Simulation summary

Task: estimate the r2SCAN result for HfN (Fm$\bar{3}$m, #225) (in tension along [110], other stresses relaxed) (remark: past the first instability in r2SCAN).
Answer: transverse strain perpendicular to the loading direction and to [001] at 35% tensile strain -5.9 %, transverse strain perpendicular to the loading direction and to [001] at 37.5% tensile strain -5.6 %, transverse strain perpendicular to the loading direction and to [001] at 40% tensile strain -5.4 %, transverse strain perpendicular to the loading direction and to [001] at 42.5% tensile strain -5.1 % and transverse strain perpendicular to the loading direction and to [001] at 45% tensile strain -4.8 %

Task: estimate the PBEsol result for Co (Fm$\bar{3}$m, #225) (in tension along [111], other stresses relaxed).
Answer: transverse strain perpendicular to the loading direction and to [1$\bar{1}$0] at 1% tensile strain -0.2 %, transverse strain perpendicular to the loading direction and to [1$\bar{1}$0] at 2.5% tensile strain -0.5 %, transverse strain perpendicular to the loading direction and to [1$\bar{1}$0] at 5% tensile strain -0.9 %, transverse strain perpendicular to the loading direction and to [1$\bar{1}$0] at 7.5% tensile strain -1.3 % and transverse strain perpendicular to the loading direction and to [1$\bar{1}$0] at 10% tensile strain -1.6 %

Q: What does r2SCAN give for AlAs (F$\bar{4}$3m, #216) (under a constant hydrostatic pressure of 8 GPa, in tension along [100], other stresses relaxed, stress and strain counted from the hydrostatic state) (remark: past the first instability in r2SCAN)?
A: The lateral strain in the [010] direction at 22.5% elongation is -6.0 %, the lateral strain in the [010] direction at 25% elongation is -6.4 %, the lateral strain in the [010] direction at 27.5% elongation is -6.8 %, the lateral strain in the [010] direction at 30% elongation is -7.5 %, the lateral strain in the [010] direction at 32.5% elongation is -8.5 % and the lateral strain in the [010] direction at 35% elongation is -10.3 %.

Q: What does r2SCAN give for ZnTe (F$\bar{4}$3m, #216) (in tension along [111], other stresses relaxed)?
A: The transverse strain perpendicular to the loading direction and to [1$\bar{1}$0] at 13.5% tensile strain is -1.7 %, the transverse strain perpendicular to the loading direction and to [1$\bar{1}$0] at 15% tensile strain is -1.7 % and the transverse strain perpendicular to the loading direction and to [1$\bar{1}$0] at 17.5% tensile strain is -1.3 %.

Q: What does r2SCAN give for ZrB$_2$ (P6/mmm, #191) (AlB2-type structure, in tension along [0001], other stresses relaxed)?
A: The lateral strain in the [2$\bar{1}$$\bar{1}$0] direction at 30% elongation is -3.3 %, the lateral strain in the [2$\bar{1}$$\bar{1}$0] direction at 32.5% elongation is -3.5 %, the lateral strain in the [2$\bar{1}$$\bar{1}$0] direction at 35% elongation is -3.6 % and the lateral strain in the [2$\bar{1}$$\bar{1}$0] direction at 37.5% elongation is -3.8 %.

Task: estimate the r2SCAN result for ZrO$_2$ (P2$_1$/c, #14) (baddeleyite structure, axes a < b < c, β = 99°, in tension along [010], other stresses relaxed).
Answer: transverse strain perpendicular to the loading direction and to [100] at 1% tensile strain -0.5 %, transverse strain perpendicular to the loading direction and to [100] at 2.5% tensile strain -1.1 %, transverse strain perpendicular to the loading direction and to [100] at 5% tensile strain -2.0 %, transverse strain perpendicular to the loading direction and to [100] at 7.5% tensile strain -2.6 %, transverse strain perpendicular to the loading direction and to [100] at 8.8% tensile strain -2.7 % and transverse strain perpendicular to the loading direction and to [100] at 10% tensile strain -2.8 %

Q: What does r2SCAN give for an ordered alloy with Al substituting for 1 of 8 Ga atoms in GaN (P6$_3$mc, #186) (wurtzite structure, neutral Ga7AlN8 cell of symmetry P3m1, in tension along [0001], other stresses relaxed)?
A: The transverse strain perpendicular to the loading direction and to [2$\bar{1}$$\bar{1}$0] at 1% tensile strain is -0.2 %, the transverse strain perpendicular to the loading direction and to [2$\bar{1}$$\bar{1}$0] at 2.5% tensile strain is -0.4 %, the transverse strain perpendicular to the loading direction and to [2$\bar{1}$$\bar{1}$0] at 5% tensile strain is -0.8 %, the transverse strain perpendicular to the loading direction and to [2$\bar{1}$$\bar{1}$0] at 7.5% tensile strain is -1.0 %, the transverse strain perpendicular to the loading direction and to [2$\bar{1}$$\bar{1}$0] at 10% tensile strain is -1.2 % and the transverse strain perpendicular to the loading direction and to [2$\bar{1}$$\bar{1}$0] at 12.5% tensile strain is -1.3 %.